First-principles data

Al2NbVTe6 [P1, No. 1]
functional: r²SCAN+rVV10
volume: 29.2 Å³/atom

In2Ga4O9 [P-3c1, No. 165]
functional: r2SCAN meta-GGA
volume: 10.6 Å³/atom

niobium trisulfide-HP [P21/m, No. 11]
functional: r²SCAN+rVV10
density: 4.16 g/cm³
energy above competing phases: -37 meV/atom
cohesive energy: 4.97 eV/atom
states at Fermi level: 0.11 per eV per atom
observed: NbS3 (distorted ZrSe3 type, P-1): density 4.143 g/cm³

pyrite-type magnesium ditelluride [Pa-3, No. 205]
functional: r2SCAN meta-GGA
bulk modulus: 41 GPa

AgFeO(SeO3) [P-1, No. 2]
functional: r²SCAN+U+rVV10
energy of formation: -0.98 eV/atom

YbHgCl2 [P-3m1, No. 164]
functional: HSEsol
volume: 33.3 Å³/atom

La3V4Fe3 [P4/nmm, No. 129]
functional: r2SCAN meta-GGA
density: 6.09 g/cm³
energy above competing phases: 178 meV/atom
cohesive energy: 4.34 eV/atom
states at Fermi level: 0.88 per eV per atom

AcBiThO6 [Imm2, No. 44]
functional: r2SCAN meta-GGA
volume: 14.8 Å³/atom

NiMn2S4 [Fd-3m, No. 227]
functional: r2SCAN meta-GGA
volume: 16.9 Å³/atom

CrNbN [P4/nmm, No. 129]
functional: GGA-PBEsol
density: 8.07 g/cm³
energy above competing phases: -8 meV/atom
states at Fermi level: 0.38 per eV per atom

Mn2CrSbS6 [Cm, No. 8]
functional: r²SCAN+rVV10
largest atomic moment: 3.92 μB
magnetisation: 0.65 T
size of the spin polarisation at Fermi level: 100 %
lead of parallel spins over the best other order: 22 meV per magnetic atom

Ag22Cd14Zn8S9 [P-4m2, No. 115]
functional: r²SCAN+rVV10
net moment: 0.00 μB/atom

YZrAsS5 [P1, No. 1], ISPIN = 1
functional: r²SCAN+rVV10
energy of formation: -1.41 eV/atom

Ba3Mn2Sc2Si2O5 [I4/mmm, No. 139]
functional: r2SCAN meta-GGA
bulk modulus: 79 GPa

ordered In0.25Ga0.75Sb [Pmn21, No. 31]
functional: r²SCAN+rVV10
volume: 29.9 Å³/atom

MgScSbO5 [Cmc21, No. 36]
functional: r2SCAN meta-GGA
computed band gap: 3.87 eV